Simulation summary

[a mean-field microkinetic model on RPBE//rev-vdW-DF2 (worse than guessing on published processes)] Mo thermal ALD on Mo(110) with Mo(CO)₆ as the precursor and H₂O₂ as the co-reactant, doses: 10 Pa for 2 s then 100 Pa for 10 s, with 5 s purges (remark: this model missed its lab check; the model has no sink for the precursor's carbon, so any that stays limits growth; saturation is unsure, as dense layers rebuild the surface; unlimited, CVD-like growth from an endless supply of gas, with solid Mo4O11 favoured): net Mo atom uptake per ALD cycle at 100 °C = 480 atoms/nm²
[a mean-field microkinetic model on RPBE//rev-vdW-DF2 (worse than guessing on published processes)] thermal ALD of Mo3Si on Si-terminated Mo3Si(110) from MoBr4, then SiH3N(CH3)2, doses: 10 Pa for 2 s then 100 Pa for 10 s, with 5 s purges (remark: this model missed its lab check; growth from the precursor alone may be false; some by-products' volatility is assumed; saturation is unsure, as dense layers rebuild the surface; self-limited growth, off the film's composition; the amount may depend on the film's assumed reach): net Mo atom uptake per ALD cycle at 200 °C = 6.6 atoms/nm², net Si atom uptake per ALD cycle at 200 °C = 13 atoms/nm², net Mo atom uptake per ALD cycle at 300 °C = 7.6 atoms/nm², net Si atom uptake per ALD cycle at 300 °C = 15 atoms/nm², net Mo atom uptake per ALD cycle at 400 °C = 6.4 atoms/nm², net Si atom uptake per ALD cycle at 400 °C = 13 atoms/nm²
[a mean-field microkinetic model on r2SCAN+rVV10//rev-vdW-DF2 (worse than guessing on published processes)] thermal ALD of MoSi2 on Si-terminated tetragonal MoSi2(112) from MoI4, then SiH4, then H2, doses: 10 Pa for 2 s then 100 Pa for 10 s then 100 Pa for 10 s, with 5 s purges (remark: this model missed its lab check; growth from the precursor alone may be false; saturation is unsure, as dense layers rebuild the surface; self-limited growth; the amount may depend on the film's assumed reach): net Mo atom uptake per ALD cycle at 300 °C = 11 atoms/nm², net Si atom uptake per ALD cycle at 300 °C = 23 atoms/nm², net Mo atom uptake per ALD cycle at 400 °C = 18 atoms/nm², net Si atom uptake per ALD cycle at 400 °C = 35 atoms/nm²